Computed values

Ba2La2Ge4O13 (C2/c) by r²SCAN → La quadrupolar coupling constant C_Q (absolute value) 30.5 MHz, highest nuclear quadrupole resonance frequency of lanthanum 5.95 MHz
La2Bi2Ti3O12 (Fmm2) by r²SCAN → Bi quadrupolar coupling constant C_Q (absolute value) 461 MHz, highest nuclear quadrupole resonance frequency of bismuth 76.6 MHz
SmRuGe (P4/nmm) by r²SCAN → Ge quadrupolar coupling constant C_Q (absolute value) 5.74 MHz, highest nuclear quadrupole resonance frequency of germanium 0.957 MHz
C14H9CuN6S (P-1) by r2SCAN+rVV10 → S quadrupolar coupling constant C_Q (absolute value) 35.0 MHz, highest nuclear quadrupole resonance frequency of sulfur 17.7 MHz
La2YGaO (P4/mmm) by r²SCAN → O quadrupolar coupling constant C_Q (absolute value) 0.283 MHz, highest nuclear quadrupole resonance frequency of oxygen 0.085 MHz
C6H10ClNO (C2/c) by r2SCAN+rVV10 → N quadrupolar coupling constant C_Q (absolute value) 3.19 MHz, highest nuclear quadrupole resonance frequency of nitrogen 2.82 MHz, electric field gradient V_zz at Cl 34.6 ×10²¹ V/m², EFG asymmetry parameter η at the Cl site 0.03, Cl quadrupolar coupling constant C_Q (absolute value) 68.3 MHz, highest nuclear quadrupole resonance frequency of chlorine 34.2 MHz
Sr3BiO6 (R-3) by r²SCAN → O quadrupolar coupling constant C_Q (absolute value) 3.84 MHz, highest nuclear quadrupole resonance frequency of oxygen 1.10 MHz
Y2BiGaS6 (P21/m) by r2SCAN+rVV10 → Ga quadrupolar coupling constant C_Q (absolute value) 16.1 MHz, highest nuclear quadrupole resonance frequency of gallium 8.80 MHz
AlVSbO6 (P4_2nm) by r2SCAN+U → V quadrupolar coupling constant C_Q (absolute value) 11.3 MHz, highest nuclear quadrupole resonance frequency of vanadium 2.42 MHz, electric field gradient V_zz at Sb 4.39 ×10²¹ V/m², EFG asymmetry parameter η at the Sb site 0.39, Sb quadrupolar coupling constant C_Q (absolute value) 57.7 MHz, highest nuclear quadrupole resonance frequency of antimony 16.8 MHz
double perovskite Ba2EuSbO6 by r²SCAN → Sb quadrupolar coupling constant C_Q (absolute value) 1.01 MHz, highest nuclear quadrupole resonance frequency of antimony 0.302 MHz, electric field gradient V_zz at O 6.39 ×10²¹ V/m², EFG asymmetry parameter η at the O site 0.05, O quadrupolar coupling constant C_Q (absolute value) 3.95 MHz, highest nuclear quadrupole resonance frequency of oxygen 1.19 MHz
NaYNiH6 (F-43m) by r²SCAN → H quadrupolar coupling constant C_Q (absolute value) 0.030 MHz, highest nuclear quadrupole resonance frequency of hydrogen 0.028 MHz
LiCa2InO4 (P2/m) by r²SCAN → In quadrupolar coupling constant C_Q (absolute value) 222 MHz, highest nuclear quadrupole resonance frequency of indium 36.8 MHz
MgCl2·6H2O (C2/m) by r2SCAN+rVV10 → Cl quadrupolar coupling constant C_Q (absolute value) 4.48 MHz, highest nuclear quadrupole resonance frequency of chlorine 2.24 MHz
Pb6BiSb2I3 (C2/m) by r2SCAN+rVV10 → Sb quadrupolar coupling constant C_Q (absolute value) 63.4 MHz, highest nuclear quadrupole resonance frequency of antimony 19.0 MHz
NiNb3S6 (P6_322) by r²SCAN → S quadrupolar coupling constant C_Q (absolute value) 7.06 MHz, highest nuclear quadrupole resonance frequency of sulfur 3.64 MHz
RbMg(NH)(NH2) (Pnma) by r2SCAN+rVV10 → Mg quadrupolar coupling constant C_Q (absolute value) 6.58 MHz, highest nuclear quadrupole resonance frequency of magnesium 1.90 MHz
Ca2Pt3CuAs4 (P-4m2) by r²SCAN → Cu quadrupolar coupling constant C_Q (absolute value) 0.352 MHz, highest nuclear quadrupole resonance frequency of copper 0.176 MHz
Na2HgNiF6 (P21/c) by r2SCAN+U → Ni quadrupolar coupling constant C_Q (absolute value) 2.30 MHz, highest nuclear quadrupole resonance frequency of nickel 1.18 MHz
SrZnZr2N4 (Cmcm) by r²SCAN → Zn quadrupolar coupling constant C_Q (absolute value) 8.58 MHz, highest nuclear quadrupole resonance frequency of zinc 2.38 MHz, electric field gradient V_zz at Zr 3.35 ×10²¹ V/m², EFG asymmetry parameter η at the Zr site 0.56, Zr quadrupolar coupling constant C_Q (absolute value) 14.2 MHz, highest nuclear quadrupole resonance frequency of zirconium 4.05 MHz
BiNiIn2S6 (P2_1/m) by r2SCAN+rVV10 → Ni quadrupolar coupling constant C_Q (absolute value) 33.0 MHz, highest nuclear quadrupole resonance frequency of nickel 18.3 MHz
Sr2MgPt4Ge3 (P-4m2) by r²SCAN → Mg quadrupolar coupling constant C_Q (absolute value) 3.32 MHz, highest nuclear quadrupole resonance frequency of magnesium 0.997 MHz
KCaPuF6 (P-31c) by r2SCAN+U → Ca quadrupolar coupling constant C_Q (absolute value) 2.76 MHz, highest nuclear quadrupole resonance frequency of calcium 0.591 MHz, electric field gradient V_zz at F 2.03 ×10²¹ V/m², EFG asymmetry parameter η at the F site 0.54
CaNiAl3 (P21/m) by r²SCAN → Ni quadrupolar coupling constant C_Q (absolute value) 7.09 MHz, highest nuclear quadrupole resonance frequency of nickel 3.99 MHz
Ta4CoSi (I422) by r²SCAN → Co quadrupolar coupling constant C_Q (absolute value) 17.8 MHz, highest nuclear quadrupole resonance frequency of cobalt 3.81 MHz, electric field gradient V_zz at Si 1.52 ×10²¹ V/m², EFG asymmetry parameter η at the Si site 0.00
RbCaCrCl6 (P-31c) by r2SCAN+U+rVV10 → Ca quadrupolar coupling constant C_Q (absolute value) 1.41 MHz, highest nuclear quadrupole resonance frequency of calcium 0.302 MHz, electric field gradient V_zz at Cr -0.134 ×10²¹ V/m², EFG asymmetry parameter η at the Cr site 0.00, Cr quadrupolar coupling constant C_Q (absolute value) 0.485 MHz, highest nuclear quadrupole resonance frequency of chromium 0.243 MHz
NaCaVO4 (Cmcm) by r²SCAN → Ca quadrupolar coupling constant C_Q (absolute value) 1.61 MHz, highest nuclear quadrupole resonance frequency of calcium 0.345 MHz, electric field gradient V_zz at V 0.72 ×10²¹ V/m², EFG asymmetry parameter η at the V site 0.38, V quadrupolar coupling constant C_Q (absolute value) 0.902 MHz, highest nuclear quadrupole resonance frequency of vanadium 0.190 MHz
MoIr2Zn (P4/mmm) by r²SCAN → Zn quadrupolar coupling constant C_Q (absolute value) 2.11 MHz, highest nuclear quadrupole resonance frequency of zinc 0.634 MHz
Rb2NaNbTe4 (I-42m) by r2SCAN+rVV10 → Na quadrupolar coupling constant C_Q (absolute value) 1.97 MHz, highest nuclear quadrupole resonance frequency of sodium 0.987 MHz, electric field gradient V_zz at Nb -0.91 ×10²¹ V/m², EFG asymmetry parameter η at the Nb site 0.00, Nb quadrupolar coupling constant C_Q (absolute value) 7.05 MHz, highest nuclear quadrupole resonance frequency of niobium 1.17 MHz
BaBPO5 (P3_121) by r²SCAN → B quadrupolar coupling constant C_Q (absolute value) 0.836 MHz, highest nuclear quadrupole resonance frequency of boron 0.453 MHz, electric field gradient V_zz at P 5.42 ×10²¹ V/m², EFG asymmetry parameter η at the P site 0.95
MgI2·2H2O (C2/m) by r2SCAN+rVV10 → O quadrupolar coupling constant C_Q (absolute value) 9.81 MHz, highest nuclear quadrupole resonance frequency of oxygen 2.75 MHz, electric field gradient V_zz at H 3.80 ×10²¹ V/m², EFG asymmetry parameter η at the H site 0.14, H quadrupolar coupling constant C_Q (absolute value) 0.263 MHz, highest nuclear quadrupole resonance frequency of hydrogen 0.206 MHz
MnMo2O8 (P-1) by r2SCAN+U+rVV10 → Mo quadrupolar coupling constant C_Q (absolute value) 3.45 MHz, highest nuclear quadrupole resonance frequency of molybdenum 1.03 MHz
AgPbBiCl6 (P-31c) by r2SCAN+rVV10 → Bi quadrupolar coupling constant C_Q (absolute value) 21.7 MHz, highest nuclear quadrupole resonance frequency of bismuth 3.61 MHz, electric field gradient V_zz at Cl -9.08 ×10²¹ V/m², EFG asymmetry parameter η at the Cl site 0.98, Cl quadrupolar coupling constant C_Q (absolute value) 17.9 MHz, highest nuclear quadrupole resonance frequency of chlorine 10.3 MHz